Crystal, Case, Theory, Remark, Result
IrO2(110)-supported W_5 cluster (bare support), minimum-energy piled-up or vertical arrangement, r²SCAN+rVV10, the thin slab distorts, "minimum W–W distance within the cluster 2.36 Å; d_min to surface O 1.92 Å; total Bader charge of the cluster 4.01 e; cluster net spin magnetic moment from Hirshfeld analysis 1.1 Bohr magnetons; cluster–support adhesion energy, E_adh (gas-phase cluster fixed in the adsorbed geometry as reference, positive for binding) 19.72 eV"
W_3 cluster on α-cristobalite SiO2(101) (4.9 Si-H/nm²), minimum-energy piled-up or vertical arrangement, r²SCAN+rVV10, -, "minimum W–W distance within the cluster 2.22 Å; d_min to surface H 2.14 Å; total Bader charge of the cluster 0.10 e; cluster net spin magnetic moment from Hirshfeld analysis 0.1 Bohr magnetons; cluster–support adhesion energy, E_adh (gas-phase cluster fixed in the adsorbed geometry as reference, positive for binding) 0.81 eV"